PBEsol on HSE06 geometries run on Si4O5N2 on Si(001), interstitial H (charge -1; 1.0 Å into the Si from the interface; nearest its centre are H at 0.0 Å, Si at 1.5 Å and O at 2.4 Å) in a stack (remark: atoms' shifts narrowly missed their lab check; one small model of the interface; a bond of the stack has broken) finished: initial-state shift in the 1s binding energy of one nitrogen atom caused by the defect centered 3.6 Å away = -0.23 eV, initial-state shift in the 1s binding energy of one oxygen atom caused by the defect centered 3.7 Å away = -0.28 eV
PBEsol on HSE06 geometries run on Si₂N₂O on (001)-oriented Si, N vacancy (charge -1; 3.2 Å into the amorphous Si2N2O from the interface; nearest its centre are Si at 1.0 Å, Si at 1.6 Å and Si at 2.0 Å) in a stack (remark: atoms' shifts narrowly missed their lab check; one small model of the interface) finished: initial-state N 1s core-electron binding energy shift (ΔCEBE) induced by the defect on one atom lying 3.3 Å from its centre, the lower in value of 2 classes at that radius = -0.34 eV, defect-induced initial-state N 1s binding-energy shift for one atom 3.3 Å from the defect center (higher-valued of 2 site types at that distance) = -0.28 eV, initial-state shift in the 2p binding energy of one silicon atom caused by the defect centered 3.4 Å away = -0.26 eV, initial-state shift in the 1s binding energy of one nitrogen atom caused by the defect centered 3.5 Å away = -1.92 eV
PBEsol on HSE06 geometries run on HfO₂ layer on the (0001) surface of GaN, N dangling bond (backed by three Ga) (charge +1; 0.9 Å into the GaN from the interface at the N face (000-1) of GaN; nearest its centre are N at 0.0 Å, O at 1.5 Å and Ga at 1.9 Å) in a stack (remark: atoms' shifts narrowly missed their lab check; one small model of the interface; the defect has rebonded away from its first site) finished: initial-state N 1s core-electron binding energy shift (ΔCEBE) induced by the defect on one atom lying 3.1 Å from its centre, the lower in value of 2 classes at that radius = 0.01 eV, defect-induced initial-state N 1s binding-energy shift for one atom 3.1 Å from the defect center (higher-valued of 2 site types at that distance) = 0.18 eV, change in N 1s binding energy on introducing the defect (initial-state model, single-atom value, 3rd highest among 3 kinds of site 3.2 Å from the defect centre) = 0.12 eV, defect-induced initial-state N 1s binding-energy shift for one atom 3.2 Å from the defect center (2nd highest value among 3 site types at that distance) = 0.20 eV, initial-state N 1s core-level shift (CLS) in binding energy due to the defect for a single atom at 3.2 Å from its centre (highest in value of 3 inequivalent sites there) = 0.27 eV, initial-state shift in the 4f binding energy of one hafnium atom caused by the defect centered 3.2 Å away = 0.34 eV